{"compound": "wurtzite ZnO", "space_group": "P6₃mc", "system": "molybdenum incorporated on the zinc sublattice (MoZn), charge +3, spin 1/2, about Cs symmetry", "method": "PBEsol on HSE06 geometries", "spin population summed over all Mo atoms [electrons]": 0.73, "spin population summed over all O atoms [electrons]": 0.21, "spin population summed over all Zn atoms [electrons]": 0.06}